First-principles data

| compound | symmetry | case | theory | remark | result |
|---|---|---|---|---|---|
| Ba2SrUO6 | Fm-3m | - | HSE06 hybrid DFT | or more | HSE06 electron effective mass along the lightest direction 50 mₑ; HSE06 conduction-band effective mass in the heavy-mass direction 50 mₑ |
| K2Re3S6 | C2/c | carriers: electrons | HSE06 hybrid DFT | - | HSE06 electron effective mass along the lightest direction 1.68 mₑ; HSE06 conduction-band effective mass in the heavy-mass direction 5.25 mₑ; assured HSE06 electron DOS effective mass 2.37 mₑ; HSE06 Fermi surface complexity factor for electrons 1; assured electron complexity factor (HSE06) 1; minimum vertical separation between the two lowest conduction bands near the CBM (HSE06) 0.00 eV |
| Y6UO12 | R-3 | - | HSE06 hybrid DFT | or more | HSE06 electron effective mass along the lightest direction 50 mₑ; HSE06 conduction-band effective mass in the heavy-mass direction 50 mₑ |
| AlN | F-43m | carriers: electrons | HSE06 hybrid DFT | - | HSE06 electron effective mass along the lightest direction 0.37 mₑ; HSE06 conduction-band effective mass in the heavy-mass direction 0.37 mₑ; assured HSE06 electron DOS effective mass 0.77 mₑ; HSE06 Fermi surface complexity factor for electrons 3; assured electron complexity factor (HSE06) 3 |
| SnSe15O32 | Cm | carriers: electrons | HSE06 hybrid DFT | - | HSE06 electron effective mass along the lightest direction 0.84 mₑ; HSE06 conduction-band effective mass in the heavy-mass direction 7.01 mₑ; assured HSE06 electron DOS effective mass 2.26 mₑ; HSE06 Fermi surface complexity factor for electrons 1.3; assured electron complexity factor (HSE06) 1.3; minimum vertical separation between the two lowest conduction bands near the CBM (HSE06) 0.60 eV |
| BiInO4 | P2/c | carriers: electrons | HSE06 hybrid DFT | - | HSE06 electron effective mass along the lightest direction 0.15 mₑ; HSE06 conduction-band effective mass in the heavy-mass direction 0.19 mₑ; assured HSE06 electron DOS effective mass 0.16 mₑ; HSE06 Fermi surface complexity factor for electrons 1; assured electron complexity factor (HSE06) 1; min[E_CB2(k) − E_CB1(k)] for k near the CBM (HSE06, up to 5 eV) 3.61 eV |
| La4AgO7 | P-1 | carriers: electrons | HSE06 hybrid DFT | without spin-orbit coupling | HSE06 electron effective mass along the lightest direction 0.52 mₑ; assured HSE06 electron DOS effective mass 5.13 mₑ; HSE06 Fermi surface complexity factor for electrons 9.5; assured electron complexity factor (HSE06) 6.7; minimum vertical separation between the two lowest conduction bands near the CBM (HSE06) 0.00 eV; min[E_CB2(k) − E_CB1(k)] for k near the CBM (HSE06, up to 5 eV) 0.00 eV |
| Lu6In5SbO18 | Cm | carriers: both | HSE06 hybrid DFT | - | HSE06 electron effective mass along the lightest direction 0.62 mₑ; HSE06 conduction-band effective mass in the heavy-mass direction 5.30 mₑ; assured HSE06 electron DOS effective mass 1.04 mₑ; HSE06 Fermi surface complexity factor for electrons 1.3; assured electron complexity factor (HSE06) 1.3; minimum vertical separation between the two lowest conduction bands near the CBM (HSE06) 1.2 eV |
| Y2Ge2O7 | P41212 | carriers: electrons | HSE06 hybrid DFT | - | HSE06 electron effective mass along the lightest direction 0.38 mₑ; HSE06 conduction-band effective mass in the heavy-mass direction 0.52 mₑ; assured HSE06 electron DOS effective mass 0.46 mₑ; HSE06 Fermi surface complexity factor for electrons 1; assured electron complexity factor (HSE06) 1; minimum vertical separation between the two lowest conduction bands near the CBM (HSE06) 1.1 eV |
| Ba8Zr3Sb4O24 | P-3m1 | carriers: electrons | HSE06 hybrid DFT | - | HSE06 electron effective mass along the lightest direction 0.52 mₑ; assured HSE06 electron DOS effective mass 2.11 mₑ; HSE06 Fermi surface complexity factor for electrons 4.4; assured electron complexity factor (HSE06) 4.4; minimum vertical separation between the two lowest conduction bands near the CBM (HSE06) 0.68 eV; min[E_CB2(k) − E_CB1(k)] for k near the CBM (HSE06, up to 5 eV) 0.68 eV |
| Gd3GaO6 | Cmc21 | carriers: electrons | HSE06 hybrid DFT | without spin-orbit coupling | HSE06 electron effective mass along the lightest direction 0.46 mₑ; HSE06 conduction-band effective mass in the heavy-mass direction 0.48 mₑ; assured HSE06 electron DOS effective mass 0.45 mₑ; HSE06 Fermi surface complexity factor for electrons 1; assured electron complexity factor (HSE06) 1; minimum vertical separation between the two lowest conduction bands near the CBM (HSE06) 0.96 eV |
| Sr2Bi2S5 | P-3m1 | carriers: electrons | HSE06 hybrid DFT | - | HSE06 electron effective mass along the lightest direction 0.46 mₑ; HSE06 conduction-band effective mass in the heavy-mass direction 1.83 mₑ; m*_DOS,e (HSE06) 0.57 mₑ; assured HSE06 electron DOS effective mass 0.57 mₑ; HSE06 Fermi surface complexity factor for electrons 0.9; assured electron complexity factor (HSE06) 0.9 |
| BaMg3GeN4 | P-1 | carriers: electrons | HSE06 hybrid DFT | - | HSE06 electron effective mass along the lightest direction 0.32 mₑ; HSE06 conduction-band effective mass in the heavy-mass direction 2.29 mₑ; assured HSE06 electron DOS effective mass 0.37 mₑ; HSE06 Fermi surface complexity factor for electrons 3.6; assured electron complexity factor (HSE06) 1; minimum vertical separation between the two lowest conduction bands near the CBM (HSE06) 0.16 eV |
| RbPrTe4 | P4/nbm | carriers: electrons | HSE06 hybrid DFT | without spin-orbit coupling | HSE06 electron effective mass along the lightest direction 0.34 mₑ; HSE06 conduction-band effective mass in the heavy-mass direction 4.26 mₑ; assured HSE06 electron DOS effective mass 2.05 mₑ; HSE06 Fermi surface complexity factor for electrons 8.7; assured electron complexity factor (HSE06) 8.7; minimum vertical separation between the two lowest conduction bands near the CBM (HSE06) 0.25 eV |
| Ga2Si2O7 | C2/c | carriers: electrons | HSE06 hybrid DFT | - | HSE06 electron effective mass along the lightest direction 0.38 mₑ; HSE06 conduction-band effective mass in the heavy-mass direction 0.47 mₑ; assured HSE06 electron DOS effective mass 0.41 mₑ; HSE06 Fermi surface complexity factor for electrons 1; assured electron complexity factor (HSE06) 1; minimum vertical separation between the two lowest conduction bands near the CBM (HSE06) 2.01 eV |
| PrIO5 | C2/c | carriers: electrons | HSE06 hybrid DFT | without spin-orbit coupling | HSE06 electron effective mass along the lightest direction 0.34 mₑ; HSE06 conduction-band effective mass in the heavy-mass direction 1.04 mₑ; assured HSE06 electron DOS effective mass 0.58 mₑ; HSE06 Fermi surface complexity factor for electrons 1.1; assured electron complexity factor (HSE06) 1.1; minimum vertical separation between the two lowest conduction bands near the CBM (HSE06) 1.92 eV |